First-principles data

Cd₃In (Immm, No. 71), +0.8% strain applied along the [100] axis / r²SCAN / DOS within ~0.2 eV of E_F 0.292 states/eV per atom / ⟨v_F⟩ 13.10 10⁵ m/s
SiGe3O8 (C2), -2% uniaxial strain along [010] / r²SCAN / volume per atom 14 A^3/atom
LiVF3 (P63/mmc) / PBEsol (remark: not the ground state) / heat of formation -2.5 eV/atom
SnSiO4 (C2) / MACE-MPA-0 (machine-learned potential) (remark: without LO-TO splitting) / top zone-centre optical mode 1106 cm^-1